Simulation summary

Formula  System  Method  Remark  Ground-state QTAIM charge of Si [e]  Bader charge on core-ionised Si, counting the hole's positive charge [e]
amorphous SiO2 with 4.1 Si-CH3 per nm²  surface Si atom (bonded to 4 O; 2.2 Å below the adsorbate-free surface's top heavy atom) beside reacted acetylacetone (enol) (turned into C6H11O2 (with CH3 from the slab, on Si)), coverage 0.69 per nm²  r2SCAN on r2SCAN+rVV10 geometries  one small patch, and a learned potential made the glass; other products may be lower  3.23  3.49
bare Si(100) p(2×2) surface with tilted dimers  surface Si atom (bonded to 3 Si, and to F of the adsorbate; 0.6 Å below the adsorbate-free surface's top heavy atom) beside intact adsorbed CH3F, adsorbate coverage of 0.85 per nm²  r2SCAN on r2SCAN+rVV10 geometries  -  0.00  -0.75